compound & space group & method & formation enthalpy [eV per atom] & observed \\
\hline
CaPdP & #187 & r2SCAN & -1.12 & - \\
LaGdHf$_2$O$_7$ & #74 & r2SCAN & -3.82 & - \\
RbNaZn$_3$O$_4$ & #8 & r2SCAN & -1.57 & - \\
Rb4MgCd3Cl12 & Im-3m & r2SCAN+rVV10 & -1.93 & - \\
MgTaB$_4$ & #191 & r2SCAN & -0.51 & - \\
Rb$_3$PuV$_2$O$_8$ & #164 & r2SCAN+U & -2.65 & - \\
V$_4$InGeN$_2$ & #187 & r2SCAN & -0.77 & - \\
Pd$_7$O$_8$ & #200 & r2SCAN & -0.49 & - \\
La$_2$MnPd$_9$ & #123 & r2SCAN & -0.64 & - \\
La$_3$NpO$_4$Cl$_4$ & #99 & r2SCAN+U & -3.45 & - \\
Mg4In7Sn & P-1 & r2SCAN & -0.06 & - \\
CoNi$_3$Ga$_4$ & #139 & r2SCAN & -0.32 & - \\
La3Rh2AgIn3 & P-62m & r2SCAN & -0.71 & - \\
MgTiNiZn & F-43m & r2SCAN & -0.21 & - \\
Cu$_3$V$_4$O$_{12}$ & #8 & r2SCAN+U & -1.86 & - \\
SrLaTeSe & #160 & r2SCAN+rVV10 & -2.08 & - \\
C$_9$H$_8$Cl$_2$O & #14 & r2SCAN+rVV10 & -0.17 & - \\
Bi$_2$MgTe$_4$ & #166 & r2SCAN+rVV10 & -0.48 & - \\
La$_4$SiBiTe$_2$ & #10 & r2SCAN+rVV10 & -1.49 & - \\
CuAl$_2$O$_4$ & #8 & r2SCAN+U & -2.60 & CuAl2O4 (Fd-3m): formation enthalpy -1823 kJ/mol (298 K) \\
K3PdF6 & P21/c & r2SCAN & -2.46 & - \\
MoPdP2 & P63/mmc & r2SCAN & -0.53 & - \\
KCmNb$_6$Cl$_{18}$ & #146 & r2SCAN+rVV10 & -1.83 & - \\
CsK$_2$PuI$_6$ & #146 & r2SCAN+rVV10 & -1.57 & - \\